Computed values

crystal & case & functional & remark & result \\
\hline
gas-phase dissociative ionization e⁻ + PH(NMe2) → PH + NMe2⁺ + 2 e⁻ & - & r²SCAN-D4//ωB97X-D3(BJ) & not checked against measurements; a ground state's spin is unsure; the ion is taken intact, though it has a lower isomer & thermochemical threshold energy at 0 K 11.35 eV \\
O vacancy near the amorphous Al$_{2}$O$_{3}$/amorphous InGaZnO$_{4}$ interface & 5.1 Å from interface 1 in a-InGaZnO$_{4}$, coordinated by 2 Ga and 2 Zn, E$_{F}$ at the a-InGaZnO$_{4}$ VBM, chemical potential referenced to O$_{2}$ molecules & HISS & one site in one model; includes a wider rearrangement of the stack; not converged with the cell's size; a lower structure may be missing; not checked against measurements & formation energy (charge +2) -3.27 eV \\